Calculated properties

Calculations on a Ga atom (neighbours O at 1.84, 1.85, 1.86, 2.08 and 2.11 Å; nearest metal Zn at 2.87 Å; 2.54 Å from the defect) at interstitial H (charge +1; as a hydroxyl; nearest metals Zn at 2.5 Å, Ga at 2.5 Å, In at 2.6 Å, Ga at 2.7 Å and In at 2.8 Å) in a-In–Ga–Zn–O with cation ratio In:Ga:Zn = 2:1:1 with HSE06 ΔSCF on r²SCAN geometries (remark: not checked against measurements; a learned potential made the glass; without the cell's charged background, about 0.2 eV higher per unit of positive charge) yield a Ga 2p core-level binding energy shift relative to the Ga average in the defect-free film of 0.13 eV.

With HSE06 ΔSCF on r²SCAN geometries, we obtain for a Ga atom (with a share of the trapped electrons; neighbours O at 1.89, 1.90 and 1.91 Å; nearest metal Zn at 2.56 Å; 1.7 Å from the defect) at an O vacancy (charge 0; the missing O was bonded to 1 In, 1 Ga and 1 Zn; nearest metals Ga at 1.7 Å, Zn at 1.8 Å, In at 2.4 Å, Zn at 3.2 Å and In at 3.4 Å) in amorphous-phase InGaZnO₄ (remark: not checked against measurements; a learned potential made the glass) a Ga 2p core-level binding energy shift relative to the Ga average in the defect-free film of -1.04 eV.

Calculations on N on Ga's site in wurtzite GaN in P63mc (charge 0, atom: Ga with 4 N at 1.84 to 1.97 Å, 3.4 Å from the defect) with PBEsol ΔSCF on r²SCAN geometries (remark: such values missed their lab check, which had only other elements) yield a Ga 2p binding energy shift with respect to the pristine bulk of -0.53 eV.

Calculations on the nearest metal to an H on metal at an O vacancy holding two H (charge 0) in indium gallium oxide (amorphous, 3 In per 1 Ga) with r²SCAN ΔSCF (remark: not checked against measurements; a learned potential made the glass) yield a Ga 2p core-level shift (CLS) averaged over 6 Ga sites and referenced to the mean Ga binding energy in the defect-free film of -0.16 eV, a lowest shift in Ga 2p core-electron binding energy (ΔCEBE) among 6 gallium sites, measured from the gallium mean in the defect-free film of -0.73 eV, a Ga 2p core-level binding energy shift relative to the Ga average in the defect-free film (maximum over 6 sites where the atom is Ga) of 0.17 eV and a dispersion (1 s.d.) of gallium 2p core-level shifts among the 6 such sites occupied by gallium of 0.32 eV.

Calculations on gallium on the hafnium site neighboring a hydrogen interstitial defect in HZO in Pc (polar orthorhombic phase, Hf and Zr in alternate (001) planes, charge -2, atom: Ga with 6 O at 1.97 to 2.29 Å, part of the defect) with HSE06 ΔSCF on r²SCAN geometries (remark: such values missed their lab check, which had only other elements) yield a Ga 2p core-level shift with respect to Ga_Hf in the -1 charge state of -0.08 eV.

With r²SCAN ΔSCF, we obtain for a Ga atom (neighbours O at 1.83, 1.83, 1.84 and 1.92 Å; nearest metal In at 2.93 Å) in a-In–Ga–Zn–O with cation ratio In:Ga:Zn = 4:1:1 (defect-free, quenched sample 4) (remark: not checked against measurements; a learned potential made the glass) a Ga 2p core-level binding energy shift relative to the Ga average in the defect-free film of 0.16 eV.

Calculations on C on O's site next to a vacancy of O in beta-Ga2O3 in C2/m (charge -2, on the O site with 3 Ga at 1.84 to 1.94 Å and the O site with 4 Ga at 1.87 to 2.07 Å, atom: Ga with 4 O at 1.92 to 2.28 Å and 1 C at 1.93 Å, 1.9 Å from the defect) with HSE06 ΔSCF on r²SCAN geometries (remark: such values missed their lab check, which had only other elements) yield a Ga 2p XPS chemical shift vs. the equivalent site in the defect-free crystal of -1.41 eV and a Ga 2p XPS chemical shift vs. the mean of all gallium sites in the defect-free crystal of -1.45 eV.

Calculations on a Ga atom (with a share of the trapped electrons; neighbours O at 1.86, 1.95 and 1.96 Å; H at 1.90 Å; nearest metal Ga at 2.48 Å; 1.52 Å from the defect) at an O vacancy holding one H (charge -1; as H on metal; the missing O was bonded to 3 Ga; nearest metals Ga at 1.5 Å, Ga at 1.7 Å, Ga at 2.1 Å, Ga at 3.2 Å and Ga at 3.4 Å) in gallium zinc oxide (amorphous, 5 Ga per 1 Zn) with HSE06 ΔSCF on r²SCAN geometries (remark: not checked against measurements; a learned potential made the glass; metals trap two of the electrons, and in HSE06 such forms are almost never as stable as charge +1; without the cell's charged background, about 0.2 eV higher per unit of positive charge) yield a Ga 2p core-level binding energy shift relative to the Ga average in the defect-free film of -0.77 eV.

Calculations on an arsenic-on-gallium antisite defect in gallium arsenide (charge +2, atom: Ga with 4 As at 2.43 to 2.51 Å, 4.1 Å from the defect) with r²SCAN ΔSCF (remark: such values missed their lab check, which had only other elements; one k-point can split like atoms by about 0.3 eV) yield a Ga 2p binding energy shift with respect to the pristine bulk of 0.51 eV, an initial-state Ga 2p binding-energy shift with respect to the pristine crystal of 0.53 eV and a final-state term of the Ga 2p CLS (referenced to the defect-free bulk) of -0.02 eV.

Calculations on a gallium substitutional neighboring a carbon interstitial defect in silicon (charge -1, atom: Ga with 4 Si at 2.40 to 2.60 Å, part of the defect) with PBEsol ΔSCF on r²SCAN geometries (remark: such values missed their lab check, which had only other elements; one k-point can split like atoms by about 0.3 eV) yield a Ga 2p core-level shift with respect to Ga_Si in the -1 charge state of 0.42 eV.

Calculations on a Ga atom (neighbours O at 1.83, 1.85, 1.87 and 1.87 Å; nearest metal Zn at 2.87 Å; 2.39 Å from the defect) at interstitial H (charge +1; as a hydroxyl; nearest metals Ga at 2.4 Å, Zn at 2.7 Å, In at 2.7 Å, Ga at 2.8 Å and In at 3.0 Å) in amorphous In-Ga-Zn oxide (In:Ga:Zn = 1:2:1) with LAK ΔSCF on r²SCAN geometries (remark: not checked against measurements; a learned potential made the glass; without the cell's charged background, about 0.2 eV higher per unit of positive charge) yield a Ga 2p core-level binding energy shift relative to the Ga average in the defect-free film of 0.86 eV.

With HSE06 ΔSCF, we obtain for a Ga atom (bonded to 2 O at 1.85 to 1.95 Å and 2 As at 2.46 to 2.48 Å; 0.5 Å into the GaAs from the interface) in a stack of Al₂O₃ on GaAs(001) (Ga-term.) (remark: atoms' shifts narrowly missed their lab check; one small model of the interface) a ΔEB(Ga 2p) referenced to the average line position inside the GaAs of 0.43 eV.

Calculations on a Ga atom (with a share of the trapped electrons; neighbours O at 1.92, 1.94 and 1.96 Å; nearest metal In at 2.74 Å; 1.7 Å from the defect) at an O vacancy holding one H (charge -1; as H on metal; the missing O was bonded to 1 In and 2 Ga; nearest metals Ga at 1.7 Å, In at 1.8 Å, Ga at 2.3 Å, Ga at 3.2 Å and Ga at 3.3 Å) in amorphous In-Ga-Zn oxide (In:Ga:Zn = 1:4:1) with LAK ΔSCF on r²SCAN geometries (remark: not checked against measurements; a learned potential made the glass; metals trap two of the electrons, and in HSE06 such forms are almost never as stable as charge +1; without the cell's charged background, about 0.2 eV higher per unit of positive charge) yield a Ga 2p core-level binding energy shift relative to the Ga average in the defect-free film of -0.58 eV.

With HSE06 ΔSCF on r²SCAN geometries, we obtain for a Ga atom (with a share of the trapped electrons; neighbours O at 1.83, 1.97 and 2.02 Å; nearest metal In at 2.64 Å; 2.2 Å from the defect) at an O vacancy holding one H (charge -1; as H on metal; the missing O was bonded to 1 In and 3 Ga; nearest metals Ga at 1.8 Å, Ga at 2.2 Å, In at 2.2 Å, Ga at 2.4 Å and Ga at 3.0 Å) in amorphous In-Ga-Zn oxide (In:Ga:Zn = 1:3:2) (remark: not checked against measurements; a learned potential made the glass; metals trap two of the electrons, and in HSE06 such forms are almost never as stable as charge +1; includes a lasting rearrangement of the glass; without the cell's charged background, about 0.2 eV higher per unit of positive charge) a Ga 2p core-level binding energy shift relative to the Ga average in the defect-free film of -0.43 eV.

With r²SCAN ΔSCF, we obtain for a Ga atom (neighbours O at 1.80, 1.83, 1.85 and 1.86 Å; nearest metal Zn at 2.76 Å) in amorphous Ga-Zn oxide (Ga:Zn = 1:5) (defect-free, quenched sample 1) (remark: not checked against measurements; a learned potential made the glass) a Ga 2p core-level binding energy shift relative to the Ga average in the defect-free film of -0.29 eV.

Calculations on a Ga atom (bonded to 3 N at 1.87 Å; 2.2 Å from the defect's centre; 1.3 Å into the GaN from the interface at the Ga face (0001) of GaN) at an O vacancy (charge +2; 0.8 Å into the amorphous Al2O3 from the interface at the Ga face (0001) of GaN) in a stack of Al₂O₃ film on the GaN(0001) substrate with HSE06 ΔSCF (remark: atoms' shifts narrowly missed their lab check; one small model of the interface; the glass has partly ordered; includes a wider rearrangement of the stack) yield a Ga 2p core-level shift relative to the mean binding energy inside defect-free GaN of 1.65 eV.

With r²SCAN ΔSCF, we obtain for a Ga atom (neighbours O at 1.83, 1.83, 1.85 and 1.91 Å; nearest metal Zn at 3.12 Å) in a-In–Ga–Zn–O with cation ratio In:Ga:Zn = 5:1:6 (defect-free, quenched sample 1) (remark: not checked against measurements; a learned potential made the glass) a Ga 2p core-level binding energy shift relative to the Ga average in the defect-free film of -0.14 eV.

With r²SCAN ΔSCF, we obtain for the nearest metal to an H on metal at interstitial H (charge -1) in a-In–Ga–Zn–O with cation ratio In:Ga:Zn = 1:3:6 (remark: not checked against measurements; a learned potential made the glass; without the cell's charged background, about 0.2 eV higher per unit of positive charge; some sites include a lasting rearrangement of the glass; most sites probably have a lower form) a Ga 2p core-level shift (CLS) averaged over 7 Ga sites and referenced to the mean Ga binding energy in the defect-free film of -0.18 eV, a lowest shift in Ga 2p core-electron binding energy (ΔCEBE) among 7 gallium sites, measured from the gallium mean in the defect-free film of -0.49 eV, a Ga 2p core-level binding energy shift relative to the Ga average in the defect-free film (maximum over 7 sites where the atom is Ga) of 0.19 eV, a Zn 2p core-level shift (CLS) averaged over 9 Zn sites and referenced to the mean Zn binding energy in the defect-free film of 0.12 eV, a lowest shift in Zn 2p core-electron binding energy (ΔCEBE) among 9 zinc sites, measured from the zinc mean in the defect-free film of -0.22 eV and a Zn 2p core-level binding energy shift relative to the Zn average in the defect-free film (maximum over 9 sites where the atom is Zn) of 0.68 eV.

With r²SCAN ΔSCF on HSE06 geometries, we obtain for a Ga atom (bonded to 5 O at 1.84 to 2.26 Å; 1.8 Å into the amorphous InGaZn4O7 from the interface) in a stack of amorphous HfO₂ on an amorphous InGaZn₄O₇ substrate (remark: atoms' shifts narrowly missed their lab check; one small model of the interface) a Ga 2p CLS vs. mean BE inside a-InGaZn₄O₇ of -0.44 eV.

With r²SCAN ΔSCF, we obtain for a Ga atom (neighbours O at 1.82, 1.83, 1.84 and 1.92 Å; nearest metal In at 2.77 Å) in amorphous In-Ga oxide (In:Ga = 1:1) (defect-free, quenched sample 3) (remark: not checked against measurements; a learned potential made the glass) a Ga 2p core-level binding energy shift relative to the Ga average in the defect-free film of 0.11 eV.

Calculations on a Ga atom (with a share of the trapped electrons; neighbours O at 1.86, 1.89 and 1.94 Å; nearest metal In at 2.69 Å; 1.48 Å from the defect) at an O vacancy holding one H (charge -1; as H on metal; the missing O was bonded to 1 In, 1 Ga and 2 Zn; nearest metals Ga at 1.5 Å, In at 1.9 Å, Zn at 2.2 Å, In at 3.0 Å and In at 3.6 Å) in a-In–Ga–Zn–O with cation ratio In:Ga:Zn = 2:1:2 with LAK ΔSCF on r²SCAN geometries (remark: not checked against measurements; a learned potential made the glass; metals trap two of the electrons, and in HSE06 such forms are almost never as stable as charge +1; without the cell's charged background, about 0.2 eV higher per unit of positive charge) yield a Ga 2p core-level binding energy shift relative to the Ga average in the defect-free film of -0.49 eV.

Calculations on a Ga atom (bonded to 3 N at 1.97 to 2.12 Å and 1 Ga at 2.63 Å; 1.8 Å from the defect's centre; 6.2 Å into the GaN from the interface at the Ga face (0001) of GaN) at an N vacancy (charge -1; 5.9 Å into the GaN from the interface at the N face (000-1) of GaN) in a stack of SiO2 on the polar faces of GaN with r²SCAN ΔSCF on HSE06 geometries (remark: atoms' shifts narrowly missed their lab check; one small model of the interface) yield a Ga 2p core-level shift relative to the mean binding energy inside defect-free GaN of -0.75 eV.

Calculations on a phosphorus vacancy in gallium phosphide (charge -1, atom: Ga with 4 P at 2.34 to 2.38 Å, 4.6 Å from the defect) with PBEsol ΔSCF on r²SCAN geometries (remark: such values missed their lab check, which had only other elements) yield a Ga 2p binding energy shift with respect to the pristine bulk of -0.34 eV.

With r²SCAN ΔSCF, we obtain for the nearest metal to an H on metal at an O vacancy holding one H (charge +1) in a-In–Ga–Zn–O with cation ratio In:Ga:Zn = 1:1:2 (remark: not checked against measurements; a learned potential made the glass; without the cell's charged background, about 0.2 eV higher per unit of positive charge; some sites include a lasting rearrangement of the glass) a Ga 2p core-level shift (CLS) averaged over 5 Ga sites and referenced to the mean Ga binding energy in the defect-free film of 0.30 eV, a lowest shift in Ga 2p core-electron binding energy (ΔCEBE) among 5 gallium sites, measured from the gallium mean in the defect-free film of 0.02 eV, a Ga 2p core-level binding energy shift relative to the Ga average in the defect-free film (maximum over 5 sites where the atom is Ga) of 0.60 eV, a Zn 2p core-level shift (CLS) averaged over 9 Zn sites and referenced to the mean Zn binding energy in the defect-free film of 0.29 eV, a lowest shift in Zn 2p core-electron binding energy (ΔCEBE) among 9 zinc sites, measured from the zinc mean in the defect-free film of -0.30 eV and a Zn 2p core-level binding energy shift relative to the Zn average in the defect-free film (maximum over 9 sites where the atom is Zn) of 0.55 eV.